Formula	Symmetry	System	experiment	Theory	Remark	Result
YRu3Si2	P6/mmm	(11-21) surface, ending in half a plane of Ru over YRu2Si2	-	r2SCAN meta-GGA	-	surface energy 1.89 J/m²
SnS₂O₆F₂	P2₁/c	-	-	r2SCAN+rVV10	-	exfoliation energy 24.5 meV/Å²; exfoliation energy 72 meV/atom; exfoliation energy without relaxing the layer 34.5 meV/Å²; layer ionisation energy 7.47 eV
BiI3-type FeCl₃ (10-14) surface	-	FeCl₂ termination above Cl	-	r2SCAN+U+rVV10	-	surface energy 0.26 J/m²
LaCN₂Cl	P2₁/m	interstitial N (Nᵢ)	-	r2SCAN with HSE06 band edges	further charges may be stable	unpaired electrons (charge +3) 0.00; unpaired electrons (charge +2) 1; unpaired electrons (charge 0) 1; unpaired electrons (charge -1) 0.00; unpaired electrons (charge -3) 0.00
SnIr₂LaP (001) surface	P4/nmm	a half layer of La termination above Ir and, on the other side, a half layer of La termination above Sn	-	r2SCAN meta-GGA	-	mean surface energy 1.44 J/m²; mean tensile surface stress averaged over directions 0.8 N/m
In₂BaO₄	P2₁/c	K at the Ba position (K_Ba), Wyckoff 4e, x = 0.08, y = 0.24, z = 0.44	-	r2SCAN with HSE06 band edges	-	transition level above valence band (0/-1) 0.72 eV; transition level below conduction band (0/-1) 1.99 eV
AlMn (101) surface	Pmma	a half layer of Al termination above a half layer of Al and Mn	-	r2SCAN meta-GGA	-	outer atoms move out from slab middle (Al) -0.13 Å
4H-ZnS	P63mc	(10-10) surface, ending in half a plane of Zn2S2 over ZnS, from the bulk band edges	ZnS (phase not stated): electron affinity = 3.9 eV (300 K)	r2SCAN meta-GGA	-	electron affinity 3.68 eV
GaN	-	defect pair of interstitial Be and Sc at the Ga position (Beᵢ–Sc_Ga)	-	HSE06 hybrid DFT	shallow levels aren't counted	only stable charge 2 e
Hf₂ON₂	I4/mmm	interstitial N (Nᵢ)	-	r2SCAN with HSE06 band edges	further charges may be stable	transition level above valence band (+3/+1) 0.43 eV; transition level below conduction band (+3/+1) 2.59 eV; transition level above valence band (+1/0) 0.48 eV; transition level below conduction band (+1/0) 2.55 eV; transition level above valence band (0/-1) 1.43 eV; transition level below conduction band (0/-1) 1.59 eV
CaSb₂F₈ (20-1) surface	C2/m	F termination above F	-	r2SCAN+rVV10	-	surface energy 0.38 J/m²
Mg₅Y₃ (110) surface	Cmmm	2 Mg termination above YMg and, on the other side, YMg termination above YMg and YMg	-	r2SCAN meta-GGA	-	mean surface energy 1.02 J/m²; mean tensile surface stress averaged over directions 0.2 N/m
GaAlP2	I-42d	Ga vacancy	-	r2SCAN with HSE06 band edges	further charges may be stable	zero phonon line (hole capture at charge 0) 1.52 eV; relaxation energy (hole capture at charge 0) 0.42 eV; mean phonon energy (hole capture at charge 0) 28 meV; lower bound on the Huang Rhys factor (hole capture at charge 0) 15.2; classical barrier to nonradiative capture (hole capture at charge 0) 0.71 eV; emission peak if radiative (hole capture at charge 0) 1.10 eV
In₃AgAs₂Te₂ (001) surface	P-4m2	a half layer of Ag termination above Te	-	r2SCAN+rVV10	-	tensile surface stress averaged over directions 0.0 N/m
InGa2As3	Cc	In vacancy, in the growth that favours it most	-	r2SCAN+rVV10 with HSE06 band edges	-	formation energy with Fermi level in mid gap 2.52 eV
AlN	F-43m	Be at the Al position (Be_Al), under the most favorable growth conditions for the defect	-	r2SCAN with HSE06 band edges	further charges may be stable	formation energy with Fermi level in mid gap 1.74 eV